DFT-PBEsol predicts that hexagonal Ca9TeSe2C9 [P-62m] has a photon energy at which the absorption coefficient reaches 10 μm⁻¹ of 1.928 eV, a reflectance at 589 nm of 29.88 %, a refractive index at a wavelength of 589 nm of 3.154, an extinction coefficient κ (λ = 589 nm) of 0.858, a refractive index at a wavelength of 193 nm of 1.975 and an extinction coefficient κ (λ = 193 nm) of 1.687.
sX-LDA predicts that orthorhombic In5Sb2PS3 [Pmm2] has a photon energy at which the absorption coefficient reaches 10 μm⁻¹ of 2.093 eV, a reflectance at 589 nm of 29.32 %, a refractive index at a wavelength of 589 nm of 3.286, an extinction coefficient κ (λ = 589 nm) of 0.474, a refractive index at a wavelength of 193 nm of 1.282 and an extinction coefficient κ (λ = 193 nm) of 2.033.
evGW0@r2SCAN gives monoclinic RhIrP4 [Pc] a photon energy at which the absorption coefficient reaches 10 μm⁻¹ of 2.075 eV, a reflectance at 589 nm of 43.38 %, a refractive index at a wavelength of 589 nm of 4.798, an extinction coefficient κ (λ = 589 nm) of 0.528, a refractive index at a wavelength of 193 nm of 2.130 and an extinction coefficient κ (λ = 193 nm) of 2.582.
DFT-HSE06 gives orthorhombic ZnTe [C222] a photon energy at which the absorption coefficient reaches 10 μm⁻¹ of 2.712 eV, a reflectance at 589 nm of 32.74 %, a refractive index at a wavelength of 589 nm of 3.672, an extinction coefficient κ (λ = 589 nm) of 0.094, a refractive index at a wavelength of 193 nm of 1.528 and an extinction coefficient κ (λ = 193 nm) of 2.402. In the lab, ZnTe (zincblende, F-43m) shows a refractive index of 2.8 (at 1030 nm).
sX-LDA predicts that monoclinic NbMg4SbAs6 [Cm] has a photon energy at which the absorption coefficient reaches 10 μm⁻¹ of 1.660 eV, a reflectance at 589 nm of 37.10 %, a refractive index at a wavelength of 589 nm of 3.580, an extinction coefficient κ (λ = 589 nm) of 1.338, a refractive index at a wavelength of 193 nm of 1.623 and an extinction coefficient κ (λ = 193 nm) of 2.014.
rev-vdW-DF2 predicts that orthorhombic TeSeO4 [Pmc21] has a photon energy at which the absorption coefficient reaches 10 μm⁻¹ of 3.560 eV, a reflectance at 589 nm of 18.54 %, a refractive index at a wavelength of 589 nm of 2.512, an extinction coefficient κ (λ = 589 nm) of 0.000, a refractive index at a wavelength of 193 nm of 1.796 and an extinction coefficient κ (λ = 193 nm) of 1.629.
M11 gives trigonal Yb2O2S [P-3m1] a photon energy at which the absorption coefficient reaches 10 μm⁻¹ of 10.11 eV, a reflectance at 589 nm of 9.189 %, a refractive index at a wavelength of 589 nm of 1.870, an extinction coefficient κ (λ = 589 nm) of 0.000, a refractive index at a wavelength of 193 nm of 2.031 and an extinction coefficient κ (λ = 193 nm) of 0.000.
DFT-r2SCAN gives Al6As5N [P31m] a photon energy at which the absorption coefficient reaches 10 μm⁻¹ of 3.162 eV, a reflectance at 589 nm of 27.81 %, a refractive index at a wavelength of 589 nm of 3.231, an extinction coefficient κ (λ = 589 nm) of 0.044, a refractive index at a wavelength of 193 nm of 1.781 and an extinction coefficient κ (λ = 193 nm) of 2.726.
mBJ predicts that orthorhombic ordered CdSe0.125Te0.875 [Pmm2] has a photon energy at which the absorption coefficient reaches 10 μm⁻¹ of 2.878 eV, a reflectance at 589 nm of 23.08 % and an extinction coefficient κ (λ = 589 nm) of 0.224.
MGGAC gives beta-OsP4 a photon energy at which the absorption coefficient reaches 10 μm⁻¹ of 2.528 eV, a reflectance at 589 nm of 37.02 %, a refractive index at a wavelength of 589 nm of 4.107, an extinction coefficient κ (λ = 589 nm) of 0.067, a refractive index at a wavelength of 193 nm of 2.631 and an extinction coefficient κ (λ = 193 nm) of 2.971.
MN12-SX gives Ca2MgV2O8 [R-3m] a photon energy at which the absorption coefficient reaches 10 μm⁻¹ of 5.671 eV, a reflectance at 589 nm of 10.82 %, a refractive index at a wavelength of 589 nm of 1.981, an extinction coefficient κ (λ = 589 nm) of 0.000, a refractive index at a wavelength of 193 nm of 2.124 and an extinction coefficient κ (λ = 193 nm) of 1.131.
DFT-PBEsol predicts that Na5AgAs2S8 [Pm] has a photon energy at which the absorption coefficient reaches 10 μm⁻¹ of 2.366 eV, a reflectance at 589 nm of 19.28 %, a refractive index at a wavelength of 589 nm of 2.526, a refractive index at a wavelength of 193 nm of 2.244 and an extinction coefficient κ (λ = 193 nm) of 1.409.
LAK gives NaSbS2 [C2/m] a photon energy at which the absorption coefficient reaches 10 μm⁻¹ of 2.249 eV, a reflectance at 589 nm of 33.76 %, a refractive index at a wavelength of 589 nm of 3.757, an extinction coefficient κ (λ = 589 nm) of 0.236, a refractive index at a wavelength of 193 nm of 1.136 and an extinction coefficient κ (λ = 193 nm) of 2.347.
GW (G0W0 from r2SCAN) predicts that orthorhombic Bi2OS2 [Cmc21] has a photon energy at which the absorption coefficient reaches 10 μm⁻¹ of 2.739 eV, a reflectance at 589 nm of 31.82 %, a refractive index at a wavelength of 589 nm of 3.588, an extinction coefficient κ (λ = 589 nm) of 0.000, a refractive index at a wavelength of 193 nm of 1.354 and an extinction coefficient κ (λ = 193 nm) of 2.122.
r2SCAN+D4 predicts that orthorhombic BiCa4Te2Br [Cccm] has a photon energy at which the absorption coefficient reaches 10 μm⁻¹ of 2.279 eV, a reflectance at 589 nm of 26.32 %, a refractive index at a wavelength of 589 nm of 3.077, an extinction coefficient κ (λ = 589 nm) of 0.288, a refractive index at a wavelength of 193 nm of 1.511 and an extinction coefficient κ (λ = 193 nm) of 1.839.
DFT-r2SCAN gives cubic Pb4Rh4TiHf3Li4 [P-43m] a photon energy at which the absorption coefficient reaches 10 μm⁻¹ of 1.663 eV, a reflectance at 589 nm of 54.70 %, a refractive index at a wavelength of 589 nm of 5.637, an extinction coefficient κ (λ = 589 nm) of 2.393, a refractive index at a wavelength of 193 nm of 1.025 and an extinction coefficient κ (λ = 193 nm) of 2.560.
DFT-HSE06 gives orthorhombic CuNa2CsO2 [Fmmm] a photon energy at which the absorption coefficient reaches 10 μm⁻¹ of 4.105 eV, a reflectance at 589 nm of 9.006 %, a refractive index at a wavelength of 589 nm of 1.857, an extinction coefficient κ (λ = 589 nm) of 0.000, a refractive index at a wavelength of 193 nm of 1.881 and an extinction coefficient κ (λ = 193 nm) of 1.094.
DFT-r2SCAN predicts that Zn6Te5Se [I222] has a photon energy at which the absorption coefficient reaches 10 μm⁻¹ of 2.493 eV, a reflectance at 589 nm of 34.84 %, a refractive index at a wavelength of 589 nm of 3.872, an extinction coefficient κ (λ = 589 nm) of 0.189, a refractive index at a wavelength of 193 nm of 1.402 and an extinction coefficient κ (λ = 193 nm) of 2.317.
DFT-r2SCAN predicts that Se_O (6-fold site) in tetragonal Na6S2O9 [I4/mmm] (1 out of 18) has a photon energy at which the absorption coefficient reaches 10 μm⁻¹ of 5.329 eV, a reflectance at 589 nm of 5.284 %, a refractive index at a wavelength of 589 nm of 1.597, an extinction coefficient κ (λ = 589 nm) of 0.000 and a refractive index at a wavelength of 193 nm of 1.826.
DFT-PBEsol predicts that wurtzite AlAs [P63mc] has a photon energy at which the absorption coefficient reaches 10 μm⁻¹ of 2.792 eV, a reflectance at 589 nm of 33.77 %, a refractive index at a wavelength of 589 nm of 3.772, an extinction coefficient κ (λ = 589 nm) of 0.094, a refractive index at a wavelength of 193 nm of 1.113 and an extinction coefficient κ (λ = 193 nm) of 2.544. In experiments on AlAs (F-43m), the refractive index is 3.18 (near the band-gap wavelength).
SCAN0 gives monoclinic Cu2BeGeS4 [C2] a photon energy at which the absorption coefficient reaches 10 μm⁻¹ of 3.642 eV, a reflectance at 589 nm of 20.03 %, a refractive index at a wavelength of 589 nm of 2.620, an extinction coefficient κ (λ = 589 nm) of 0.000, a refractive index at a wavelength of 193 nm of 2.652 and an extinction coefficient κ (λ = 193 nm) of 1.104.
DFT-r2SCAN predicts that orthorhombic Cu2AgAsS4 [Pmn21] has a photon energy at which the absorption coefficient reaches 10 μm⁻¹ of 1.280 eV, a reflectance at 589 nm of 28.16 %, a refractive index at a wavelength of 589 nm of 3.078, an extinction coefficient κ (λ = 589 nm) of 0.712, a refractive index at a wavelength of 193 nm of 2.134 and an extinction coefficient κ (λ = 193 nm) of 1.250.
HSEsol gives rhombohedral BiIr4Sb3Se4 [R3] a photon energy at which the absorption coefficient reaches 10 μm⁻¹ of 2.097 eV, a reflectance at 589 nm of 45.85 %, a refractive index at a wavelength of 589 nm of 5.148, an extinction coefficient κ (λ = 589 nm) of 0.481, a refractive index at a wavelength of 193 nm of 1.808 and an extinction coefficient κ (λ = 193 nm) of 2.574.
SCAN predicts that neutral B_i in cubic MgRbBO3 [P213] (supercell size: 24 atoms) has a photon energy at which the absorption coefficient reaches 10 μm⁻¹ of 5.236 eV, a reflectance at 589 nm of 6.975 %, a refractive index at a wavelength of 589 nm of 1.718, an extinction coefficient κ (λ = 589 nm) of 0.004, a refractive index at a wavelength of 193 nm of 1.765 and an extinction coefficient κ (λ = 193 nm) of 0.248.